compound; space group; theory; density of states within about 0.2 eV of the Fermi level [states/eV per atom]
MoTaS3Se; P3m1; LDA; 0.414